Formula & Space group & System & Functional & Density of states within about 0.2 eV of the Fermi energy [states/eV per atom] \\
\hline
Al5N2As3 & Imm2 & on the lattice of Ga5N2As3 & PBEsol & 0.054 \\